PBEsol predicts that an orthorhombic B1 Co1 Ni1(010) slab [Ima2] (film 7.4 angstroms in thickness) has a surface energy of 3.2 J/m².
PBEsol predicts that a monoclinic As4 Mo1 Nb1(100) slab [C2/m] (film 8.4 angstroms in thickness) (remark: doubtful: it includes the strain energy of another functional's geometry) has a surface energy of 0.6 J/m².
r²SCAN gives a (110)-oriented surface of hawleyite (cadmium sulfide) (film 12.4 angstroms in thickness) a surface energy of 0.5 J/m².
PBEsol gives a L12 Pd₃Sn(111) slab [Pm-3m] (film 6.9 angstroms in thickness) a surface energy of 1.4 J/m².
PET-OMAD-S (machine-learned potential) gives the (11-20) surface of WC-type NbN [P-6m2] (5.9 Å film) a surface energy of 2.8 J/m².
AM05 gives a monoclinic Ga1 In1 S3(010) slab [Cc] (film 6.7 angstroms in thickness) (remark: doubtful: it includes the strain energy of another functional's geometry) a surface energy of 0.4 J/m².
r²SCAN+D3(BJ)-ATM predicts that a tetragonal Mg1 O5 Zn4(110) slab [I4/mmm] (film 6.4 angstroms in thickness) (remark: doubtful: it includes the strain energy of another functional's geometry) has a surface energy of 1.1 J/m².
PBEsol predicts that a monoclinic Si4 Ti1 V1(010) slab [P2₁/m] (film 7.1 angstroms in thickness) (remark: doubtful: it includes the strain energy of another functional's geometry) has a surface energy of 1.8 J/m².